First-principles data

Compound, System, Method, Remark, "Defect segregation energy, E_seg, from the MoSi₂ bulk to the boundary (negative for attraction) [eV]"
diffusion of the pair of substitutional Cu and a vacancy on Si sites along the (114)[1-10] symmetric tilt grain boundary in C11b MoSi2, -, RPBE, not checked against measurements, -3.37
diffusion of the pair of substitutional S and a vacancy on Si sites along the coincidence interface of tetragonal MoSi2(110) with TiN(001), "6:12 coincidence cell, rotation angle 1.7°, TiN strained by 2.7% and -3.8%", PBEsol, the same calculation in r2SCAN missed its lab check; an idealized interface, -1.90